{"compound": "gaseous Co(CF3)(CO)4⁻", "system": "doublet, anion of: tetracarbonyl(trifluoromethyl)cobalt", "method": "ωB97X-D3(BJ)", "lowest Hirshfeld spin population on one carbonyl ligand": -0.01, "highest Hirshfeld spin population on one carbonyl ligand": 0.40}